Compound, Case, Method, Remark, Result
am-InGaZnO₄, "O atom (bonded to 3 In; 3.30 Å from the defect) at interstitial H (charge -1; as a hydroxyl; nearest metals Zn at 2.4 Å, Zn at 2.5 Å, Zn at 2.6 Å, In at 2.6 Å and Ga at 2.8 Å)", LAK on r2SCAN geometries, "such values missed their lab check; a learned potential made the glass; it may ionize in a larger cell; metals trap two of the electrons, and in HSE06 such forms are almost never as stable as charge +1", C_Q (e²qQ/h) of ¹⁷O 3.93 MHz
non-crystalline In–Ga–Zn oxide with [In]:[Ga]:[Zn] = 4:2:3, "O atom (bonded to 1 In, 1 Ga and 1 Zn at 1.89 to 2.10 Å), non-defective cell, melt-quench realization 5", LAK on r2SCAN geometries, such values missed their lab check; a learned potential made the glass, C_Q (e²qQ/h) of ¹⁷O 4.64 MHz
amorphous In-Zn oxide (In:Zn = 1:5), "O atom (bonded to 4 Zn; 3.02 Å from the defect) at interstitial H (charge -1; as a hydroxyl; nearest metals Zn at 2.3 Å, Zn at 2.3 Å, Zn at 2.6 Å, Zn at 2.7 Å and Zn at 2.9 Å)", HSE06 on r2SCAN geometries, "such values missed their lab check; a learned potential made the glass; it may ionize in a larger cell; metals trap two of the electrons, and in HSE06 such forms are almost never as stable as charge +1", C_Q (e²qQ/h) of ¹⁷O 1.54 MHz
am-Ga₂O₃, "O atom (bonded to 3 Ga; 2.54 Å from the defect) at an O vacancy holding one H (charge -1; as H on metal; the missing O was bonded to 3 Ga; nearest metals Ga at 1.3 Å, Ga at 1.8 Å, Ga at 2.5 Å, Ga at 3.0 Å and Ga at 3.1 Å)", HSE06 on r2SCAN geometries, "such values missed their lab check; a learned potential made the glass; metals trap two of the electrons, and in HSE06 such forms are almost never as stable as charge +1", C_Q (e²qQ/h) of ¹⁷O 6.71 MHz
amorphous Ga-Zn oxide (Ga:Zn = 5:1), "O atom (bonded to 3 Ga; 3.76 Å from the defect) at an O vacancy (charge +2; the missing O was bonded to 4 Ga; nearest metals Ga at 1.9 Å, Ga at 2.1 Å, Ga at 2.2 Å, Ga at 2.4 Å and Ga at 3.6 Å)", DFT-r2SCAN, such values missed their lab check; a learned potential made the glass, C_Q (e²qQ/h) of ¹⁷O 5.36 MHz; quadrupolar asymmetry parameter ηQ 0.63
amorphous In-Ga-Zn oxide (In:Ga:Zn = 3:2:1), "O atom (bonded to 3 In and 1 Zn; 2.99 Å from the defect) at interstitial H (charge -1; as a hydroxyl; nearest metals Ga at 2.3 Å, Zn at 2.5 Å, Ga at 2.6 Å, In at 2.8 Å and In at 2.8 Å)", DFT-r2SCAN, "such values missed their lab check; a learned potential made the glass; metals trap two of the electrons, and in HSE06 such forms are almost never as stable as charge +1; includes a lasting rearrangement of the glass", C_Q (e²qQ/h) of ¹⁷O -2.89 MHz; quadrupolar asymmetry parameter ηQ 0.24
non-crystalline In–Ga–Zn oxide with [In]:[Ga]:[Zn] = 1:3:2, "O atom (bonded to 2 Ga and 1 Zn; to 2 Ga and 2 Zn without the defect; 2.78 Å from the defect) at an O vacancy holding two H (charge +2; as one H on metal and a hydroxyl; the missing O was bonded to 1 Ga and 3 Zn; nearest metals Ga at 1.7 Å, Zn at 2.1 Å, Zn at 2.2 Å, Zn at 2.7 Å and Ga at 3.0 Å)", LAK on r2SCAN geometries, such values missed their lab check; a learned potential made the glass; includes a lasting rearrangement of the glass, C_Q (e²qQ/h) of ¹⁷O 4.93 MHz
non-crystalline In–Ga–Zn oxide with [In]:[Ga]:[Zn] = 10:1:1, "O atom (bonded to 4 In; 3.49 Å from the defect) at interstitial H (charge -1; as a hydroxyl; nearest metals In at 2.4 Å, In at 2.5 Å, In at 2.6 Å, In at 2.7 Å and In at 2.9 Å)", LAK on r2SCAN geometries, "such values missed their lab check; a learned potential made the glass; the structure isn't a minimum in HSE06; it may ionize in a larger cell; metals trap two of the electrons, and in HSE06 such forms are almost never as stable as charge +1; includes a lasting rearrangement of the glass", C_Q (e²qQ/h) of ¹⁷O 1.95 MHz
non-crystalline In–Ga–Zn oxide with [In]:[Ga]:[Zn] = 1:1:4, "O atom (bonded to 2 In and 2 Zn; 3.26 Å from the defect) at an O vacancy holding one H (charge +1; as H on metal; the missing O was bonded to 1 In and 3 Zn; nearest metals Zn at 1.7 Å, Zn at 1.9 Å, In at 2.2 Å, Zn at 2.5 Å and Ga at 3.6 Å)", DFT-r2SCAN, "such values missed their lab check; a learned potential made the glass; the sign means little, as η is near 1", C_Q (e²qQ/h) of ¹⁷O -1.82 MHz; quadrupolar asymmetry parameter ηQ 0.97
amorphous In-Zn mixed oxide with a molar In-to-Zn ratio of 1:2, "O atom (bonded to 1 In and 3 Zn at 1.95 to 2.25 Å), non-defective cell, melt-quench realization 1", LAK on r2SCAN geometries, such values missed their lab check; a learned potential made the glass, C_Q (e²qQ/h) of ¹⁷O -3.25 MHz
non-crystalline In–Ga–Zn oxide with [In]:[Ga]:[Zn] = 3:1:2, "O atom (bonded to 1 In, 1 Ga and 2 Zn; 3.84 Å from the defect) at an O vacancy holding two H (charge +2; as one H on metal and a hydroxyl; the missing O was bonded to 4 In; nearest metals In at 2.0 Å, In at 2.2 Å, In at 2.3 Å, In at 2.5 Å and Ga at 3.5 Å)", HSE06 on r2SCAN geometries, such values missed their lab check; a learned potential made the glass; includes a lasting rearrangement of the glass, C_Q (e²qQ/h) of ¹⁷O 3.32 MHz
amorphous In-Ga-Zn oxide (In:Ga:Zn = 1:2:1), "O atom (bonded to 2 In and 1 Ga at 1.80 to 2.15 Å), defect-free, quenched sample 1", HSE06 on r2SCAN geometries, such values missed their lab check; a learned potential made the glass, C_Q (e²qQ/h) of ¹⁷O 5.82 MHz
non-crystalline In–Ga–Zn oxide with [In]:[Ga]:[Zn] = 5:1:6, "O atom (bonded to 2 In, 1 Ga and 1 Zn; 3.26 Å from the defect) at an O vacancy (charge +2; the missing O was bonded to 1 In and 3 Zn; nearest metals Zn at 2.0 Å, In at 2.3 Å, Zn at 2.4 Å, Zn at 2.5 Å and In at 3.6 Å)", LAK on r2SCAN geometries, such values missed their lab check; a learned potential made the glass, C_Q (e²qQ/h) of ¹⁷O 2.18 MHz
amorphous In-Ga mixed oxide with a molar In-to-Ga ratio of 1:1, "O atom (bonded to 3 Ga at 1.88 to 1.98 Å), non-defective cell, melt-quench realization 2", HSE06 on r2SCAN geometries, such values missed their lab check; a learned potential made the glass, C_Q (e²qQ/h) of ¹⁷O 5.64 MHz
amorphous In-Zn oxide (In:Zn = 1:1), "O atom (neighbours In at 2.05 Å (which has 5 O), In at 2.09 Å (5 O), In at 2.18 Å (6 O); 2.54 Å from the defect) at an O vacancy (charge 0; the missing O was bonded to 4 In; nearest metals In at 1.9 Å, In at 2.1 Å, In at 2.2 Å, In at 2.4 Å and Zn at 3.5 Å)", LAK on r2SCAN geometries, such values missed their lab check; a learned potential made the glass; it may ionize in a larger cell, C_Q (e²qQ/h) of ¹⁷O -3.28 MHz; quadrupolar asymmetry parameter ηQ 0.37
non-crystalline In–Ga–Zn oxide with [In]:[Ga]:[Zn] = 1:1:2, "O atom (bonded to 1 Ga and 3 Zn at 1.87 to 2.18 Å), non-defective cell, melt-quench realization 4", HSE06 on r2SCAN geometries, "such values missed their lab check; a learned potential made the glass; the sign means little, as η is near 1", C_Q (e²qQ/h) of ¹⁷O 3.70 MHz
non-crystalline In–Ga–Zn oxide with [In]:[Ga]:[Zn] = 4:1:1, "O atom (bonded to 3 In and 1 Zn; 2.82 Å from the defect) at an O vacancy holding one H (charge -1; as H on metal; the missing O was bonded to 1 In and 2 Ga; nearest metals Zn at 1.7 Å, In at 1.8 Å, In at 2.3 Å, In at 2.4 Å and Ga at 3.5 Å)", LAK on r2SCAN geometries, "such values missed their lab check; a learned potential made the glass; metals trap two of the electrons, and in HSE06 such forms are almost never as stable as charge +1", C_Q (e²qQ/h) of ¹⁷O 3.68 MHz
amorphous Ga-Zn mixed oxide with a molar Ga-to-Zn ratio of 1:5, "O atom (bonded to 4 Zn; 3.57 Å from the defect) at an O vacancy (charge +2; the missing O was bonded to 4 Zn; nearest metals Zn at 2.1 Å, Zn at 2.3 Å, Zn at 2.3 Å, Zn at 2.4 Å and Zn at 2.9 Å)", HSE06 on r2SCAN geometries, such values missed their lab check; a learned potential made the glass, C_Q (e²qQ/h) of ¹⁷O -1.26 MHz
non-crystalline In–Ga–Zn oxide with [In]:[Ga]:[Zn] = 5:1:3, "O atom (bonded to 3 In and 1 Zn at 1.97 to 2.31 Å), non-defective cell, melt-quench realization 3", r2SCAN with semicore states, such values missed their lab check; a learned potential made the glass, C_Q (e²qQ/h) of ¹⁷O -1.71 MHz
amorphous In-Ga mixed oxide with a molar In-to-Ga ratio of 3:1, "O atom (bonded to 4 In; to 3 In without the defect; 3.30 Å from the defect) at interstitial H (charge +1; as a hydroxyl; nearest metals In at 2.7 Å, In at 2.8 Å, In at 2.8 Å, Ga at 3.0 Å and In at 3.2 Å)", HSE06 on r2SCAN geometries, such values missed their lab check; a learned potential made the glass; includes a lasting rearrangement of the glass, C_Q (e²qQ/h) of ¹⁷O 2.80 MHz
amorphous In-Ga-Zn oxide (In:Ga:Zn = 2:1:1), "O atom (bonded to 2 In and 1 Zn; to 3 In and 1 Zn without the defect; 1.92 Å from the defect) at an O vacancy (charge +2; the missing O was bonded to 3 In and 1 Zn; nearest metals In at 2.1 Å, In at 2.4 Å, Zn at 2.5 Å, In at 2.8 Å and Zn at 3.1 Å)", HSE06 on r2SCAN geometries, such values missed their lab check; a learned potential made the glass; includes a lasting rearrangement of the glass, C_Q (e²qQ/h) of ¹⁷O 4.81 MHz
non-crystalline In–Ga–Zn oxide with [In]:[Ga]:[Zn] = 2:2:1, "O atom (bonded to 3 In; 3.53 Å from the defect) at interstitial H (charge +1; as a hydroxyl; nearest metals Ga at 2.4 Å, Zn at 2.6 Å, In at 2.7 Å, Ga at 2.8 Å and In at 2.9 Å)", HSE06 on r2SCAN geometries, such values missed their lab check; a learned potential made the glass, C_Q (e²qQ/h) of ¹⁷O 4.69 MHz
amorphous Ga-Zn oxide (Ga:Zn = 2:1), "O atom (bonded to 2 Ga and 1 Zn; 3.62 Å from the defect) at interstitial H (charge -1; as H on metal; nearest metals Ga at 1.6 Å, Ga at 1.9 Å, Ga at 2.6 Å, Zn at 2.7 Å and Zn at 3.2 Å)", HSE06 on r2SCAN geometries, such values missed their lab check; a learned potential made the glass; usually not the lowest form at this charge, C_Q (e²qQ/h) of ¹⁷O 6.12 MHz
amorphous In-Ga-Zn oxide (In:Ga:Zn = 2:1:2), "O atom (bonded to 3 In and 1 Zn; 2.89 Å from the defect) at an O vacancy holding one H (charge -1; as H on metal; the missing O was bonded to 2 In and 2 Zn; nearest metals In at 2.2 Å, In at 2.2 Å, Zn at 2.5 Å, Zn at 2.9 Å and Zn at 3.0 Å)", LAK on r2SCAN geometries, "such values missed their lab check; a learned potential made the glass; it may ionize in a larger cell; metals trap two of the electrons, and in HSE06 such forms are almost never as stable as charge +1; includes a lasting rearrangement of the glass", C_Q (e²qQ/h) of ¹⁷O -2.94 MHz